DFT results

r²SCAN+rVV10 gives the reaction BCl3 → BCl2* + Cl* on non-crystalline HfO<sub>2</sub> with 6.7 surface OH groups per square nanometer (supercell area of 1.19 nm²) (remark: one patch of a glass that a learned potential made; other bonds change too) a Bader charge of the reacting Hf atom at the transition state of 2.70 e, a Bader charge of the reacting O atom at the transition state of -1.56 e, a Bader charge of the reacting B atom at the transition state of 2.19 e and a Bader charge of the reacting Cl atom at the transition state of -0.71 e.